{"compound": "Cu", "space_group": "Fm3̄m, #225", "system": "freestanding (111) thin film (t = 1.24 nm), number of atomic layers N = 6", "method": "RPBE on rescaled r²SCAN geometries", "remark": "not checked against measurements", "energy per atom relative to the bulk crystal at 0 K [eV/atom]": 0.133, "excess energy per unit nominal surface area at 0 K [J m⁻²]": 1.09}
{"compound": "CoSi", "space_group": "P2₁3, #198", "system": "freestanding (110) thin film (t = 1.24 nm), 24 layers of atoms, both sides ending in Si and cut 0.58 Å out from the next Co/Si plane", "method": "RPBE on rescaled r²SCAN geometries", "remark": "not checked against measurements", "energy per atom relative to the bulk crystal at 0 K [eV/atom]": 0.200, "excess energy per unit nominal surface area at 0 K [J m⁻²]": 1.82}